{"formula": "2×1-reconstructed Si(100) slab with both atoms of every dimer singly H-terminated", "case": "surface Si atom (bonded to H and 2 Si, and to O of the adsorbate; level with the adsorbate-free surface's top heavy atom) beside reacted SOCl2 (split into ClOS (on Si) and Cl (on Si)), surface concentration Γ = 0.85 nm⁻²", "xc": "PBEsol ΔSCF on r2SCAN+rVV10 geometries", "remark": "its lab check passed, but had no case like this; other products may be lower", "Si 2p3/2 XPS peak position on a binding-energy scale zeroed at the adsorbate-free surface's vacuum level and calibrated with one measured line [eV]": 104.94, "ΔE_B(Si 2p3/2) relative to the substrate line [eV]": 0.95}
{"formula": "amorphous SiO2 with 4.1 OH groups/nm²", "case": "Si atom (in a molecule with no bond to the surface; bonded to H and 3 N) of intact adsorbed SiH(NMe2)3, surface concentration Γ = 0.69 nm⁻²", "xc": "PBEsol ΔSCF on r2SCAN+rVV10 geometries", "remark": "its lab check passed, but had no case like this; one small patch, and a learned potential made the glass; the surface is metastable, as it has a lower form", "Si 2p3/2 XPS peak position on a binding-energy scale zeroed at the adsorbate-free surface's vacuum level and calibrated with one measured line [eV]": 106.62, "ΔE_B(Si 2p3/2) relative to the substrate line [eV]": -1.96}